Calculated properties

| Formula | Space group | Theory | Formation energy [eV/atom] |
|---|---|---|---|
| Ge9Si | Imm2 | DFT (PBEsol) | 0.01 |